| formula | space group | case | method | electron affinity [eV] |
|---|---|---|---|---|
| tetragonal SrCdSbF | P4/nmm | (100) facet, 4.4 Å film | HSE06@PBE | 3.00 |